## vanadium tin telluride (VSn4Te10) (P-3m1, No. 164)
HSEsol results
calculated E_gap: 0.00 eV

## W-Co-Ni compound WCoNi6 (P4/mmm, No. 123)
HSEsol results
calculated E_gap: 0.00 eV

## barium vanadium nickel phosphide (BaVNiP2) (I-4m2, No. 119)
PBEsol+DMFT results
calculated E_gap: 0.00 eV

## cobalt palladium iridium germanide (CoPd2IrGe8) (C2, No. 5), 3 GPa
MS-PBEl results
calculated E_gap: 0.00 eV